Simulation summary

Formula; Symmetry; Case; Functional; Remark; Result
ordered GeS₀.₅Te₀.₅; Pm; neutral sulfur monovacancy, under +0.8% of biaxial strain in the (001) plane (on the ordered crystal's own axes), 32-atom cell; HSE06@PBE; -; "theoretical widest gap near the Fermi level 0.670 eV; theoretical gap between filled and empty levels 0.670 eV"
CoNiSi₄; R-3m; neutral silicon antisite on the nickel site, 24-atom cell, from the pure elements; revTPSS; doubtful: it includes the strain energy of another functional's geometry; formation energy 3.02 eV
ordered Cd₀.₅Zn₀.₅S; P3m1; neutral zinc antisite on the cadmium site (site 3 of 3), 36-atom cell; DFT-PBEsol; -; "mean outward shift of the defect site's first shell of neighbours -0.162 Å; largest shift of a host atom 0.212 Å"
ordered In₀.₆Al₀.₄As; Imm2; -; PET-OMAD-S (machine-learned potential); -; bulk modulus 58 GPa